Computed values

HfZr<sub>3</sub>N<sub>4</sub>Se<sub>2</sub> (Cm) by GW (G₀W₀@r2SCAN) -> theoretical band gap 1.05 eV
Zr2P2O (C2/m), -3% biaxial strain in the (100) plane by DFT (LDA) -> theoretical band gap 0.00 eV